Simulation summary

At the r²SCAN level, a Cu atom occupying a Fe lattice site (site 2 of 3) in CoFe₃ (C2/m) (1 out of 24) shows an average DOS within approximately ±0.4 eV of the Fermi level of 0.467 states/eV per atom, a spin polarization near EF of -43.33 %, a cell spin magnetic moment of 75.61 μB and a largest atomic spin magnetic moment of 2.874 μB.

At the OFR2 level, a neutral Sr-site vacancy (site 2 of 2) in Cu₂Sr₅O₈ (I4/mmm) (simulation box of 45 atoms) (remark: doubtful: the moment doesn't fit the electron count, so bands are partly filled on this k-mesh) shows a cell spin magnetic moment of 1.797 μB and a largest atomic spin magnetic moment of 0.186 μB.